When Au2 Cd1 Zn1 (P4/mmm) (optimized from a Cmmm geometry) is calculated with PBEsol+D3(BJ) (remark: doubtful: it includes the strain energy of another functional's geometry), the energy relative to the P4/mmm structure is 51.78 meV/atom.

When Ag1 Mg1 Pd2 (F-43m) is calculated with DFT-LDA (remark: doubtful: it includes the strain energy of another functional's geometry), the energy relative to the P4/mmm structure is 91.37 meV/atom.

We ran DFT-LDA on CrCo (Pnma) (remark: doubtful: it includes the strain energy of another functional's geometry) and found that its energy relative to the P4/mmm structure is 40.42 meV/atom.

We ran DFT-LDA on LiBi (Pm-3m) (remark: doubtful) and found that its energy relative to the P4/mmm structure is 6.66 meV/atom.